Si, substitutional indium atom next to chromium in an interstitial position (In_Si–Cr_i), charge +1, spin 2, about Cs symmetry, nucleus: Si with 4 Si at 2.33 to 2.41 Å and 1 Cr at 2.56 Å, 2.56 Å from the atom with the most spin by HSE06 hybrid DFT (remark: the isotropic part lacks core polarization) -> principal ²⁹Si hyperfine value (smallest in size) 7.38 MHz, principal ²⁹Si hyperfine value (middle in size) 7.87 MHz, principal ²⁹Si hyperfine value (largest in size) 9.67 MHz
4H-SiC, antisite silicon on the carbon sublattice next to vanadium substituting for silicon, 4H polytype, charge -1, spin 1, on the quasi-cubic site of C and the quasi-cubic site of Si, about C3v symmetry, nucleus: Si with 4 C at 1.83 to 1.94 Å and 1 V at 2.64 Å, 2.64 Å from the atom with the most spin, mean of 3 alike by HSE06 hybrid DFT (remark: the isotropic part lacks core polarization) -> principal ²⁹Si hyperfine value (smallest in size) -8.09 MHz, principal ²⁹Si hyperfine value (middle in size) -8.51 MHz, principal ²⁹Si hyperfine value (largest in size) -9.49 MHz